Crystal; Symmetry; Case; Theory; Remark; E_f [eV]
SrPd2ZnGa; I-4m2; Vac_Sr (q = 0), vs. pure elements, 25 atoms/cell; HSE06 hybrid DFT; doubtful: it includes the strain energy of another functional's geometry; 3.35
Y5IrZn4; P4/mmm; Zn_Y (q = 0) (site 3 of 3), vs. pure elements, 40 atoms/cell; r2SCAN meta-GGA; -; 1.61
ScAuO3; Cmmm; Vac_Sc (q = 0), vs. pure elements, 30 atoms/cell; MACE-MPA-0 (machine-learned potential); -; 11.39
Sr2PtPd3Si4; C222; neutral Pd vacancy (4-fold site), 30-atom cell, from the pure elements; MACE-MPA-0 (machine-learned potential); -; 1.80
Mn4GaGe3; R3; Ge_Ga (q = 0), vs. pure elements, 32 atoms/cell; DFT (PBEsol); -; -0.19
Al6NP4As; Pm; Vac_Al (q = 0) (site 4 of 6), vs. pure elements, 48 atoms/cell; r2SCAN meta-GGA; -; 4.86
CdZrF6; Fm-3m; F_i (q = 0), vs. pure elements, 32 atoms/cell; HSE06 hybrid DFT; doubtful: it includes the strain energy of another functional's geometry; 0.92
NbCoGe; F-43m; Vac_Ge (q = 0), vs. pure elements, 48 atoms/cell; r2SCAN meta-GGA; -; 5.62
Ca3MnNiO6; R-3c; Vac_Mn (q = 0), vs. pure elements, 44 atoms/cell; r2SCAN+rVV10; not the ground state; 9.49
In5Ga2P6As; P1; Vac_In (q = 0) (site 2 of 5), vs. pure elements, 28 atoms/cell; SOGGA11; doubtful: it includes the strain energy of another functional's geometry; 4.26
BaY2O4; Fd-3m; Y_i (q = 0), vs. pure elements, 28 atoms/cell; WC; doubtful: it includes the strain energy of another functional's geometry; 2.48
Nb4WSe10; Cm; neutral Se vacancy (site 3 of 10), 45-atom cell, from the pure elements; r2SCAN+rVV10; -; 3.86